First-principles data

C on N's site next to a vacancy of N in BN (F-43m) (charge +1, Cs symmetry) was studied in r²SCAN, where its bond length C-B (the shortest at the defect) equals 1.491 Å and its net spin moment equals 1 μB.